DFT results

platinum palladium nickel silicide (Pt₃PdNi₂Si₆) (#25) was studied in r²SCAN, where its bulk modulus equals 182 GPa.
mercury thallium lead bromide (HgTl₂PbBr₄) (#12) was studied in r²SCAN, where its bulk modulus equals 17 GPa.